Computed values

| compound | symmetry | system | theory | remark | result |
|---|---|---|---|---|---|
| InCuPdHf | F-43m | (110) in-plane biaxial strain of +1.5% | r²SCAN | - | ρ 11.25 g/cc; avg. NN distance rNN 2.777 Å; smallest first-neighbour distance of indium 2.768 Å; distance from In to its farthest first-shell neighbor 2.854 Å; strain perpendicular to the (110) plane -1.401 % |
| Zn₂MgSSeTe | P1 | - | r²SCAN | - | static εr 8.9 |
| SrCaZr2N4 | P4mm | on the lattice of SrCaTi2N4 | HSE | - | avg. NN distance rNN 2.032 Å; average distance from the Zr site to its 5 nearest neighbors 2.037 Å |
| Ti2Rh2BiAs | P-4m2 | - | optB86b-vdW | doubtful | electron effective mass 0.69 mₑ |
| NaAgBr2 | R-3m | - | HSE12s | - | calculated min. direct gap 3.874 eV |
| wolframite-type MoMgO₄ | - | - | MS1 | doubtful: it includes the strain energy of another functional's geometry | ΔE relative to Cmcm 19.92 meV per atom |
| PbCdCu₂S₂Te₂ | Fmm2 | P = 2 GPa | HSE | - | density of states within about 0.2 eV of the Fermi energy 0.038 states/eV per atom |
| LiZrPdGa | F-43m | - | WC | - | volume per atom 15.5 Å3/atom |